DFT results

GGA-PBEsol run on orthorhombic InHg2KSe4 (I222, #23) finished: polycrystalline shear wave velocity = 1.238 km s⁻¹, elastic-constant Debye temperature TD = 132.3 K
HSE run on triclinic BeMgCsI5 (P1, #1) finished: lowest ω_opt(Γ) (< 0 if imaginary) = 19.25 cm⁻¹